crystal; space group; system; functional; result
orthorhombic PtCoNi4; Pmmm; -; r2SCAN; "density of electronic states g(E) within roughly 0.2 eV on either side of the Fermi level 0.970 states/eV per atom; DOS spin polarization near EF -68.31 %; highest spin moment of any atom 2.041 Bohr magnetons"
Zr2PdAuGa2; P-3m1; P-3m1 order with 25% unlike pairs; vdW-DF-cx; computed band gap 0.0 eV
Fe2PtPd3Ir2; Pmmm; -; optB88-vdW; net magnetic moment μ 1.0 Bohr magnetons per atom
monoclinic Y2Zr2S7; C2/m; -; SCAN0; computed lowest direct bandgap 3.467 eV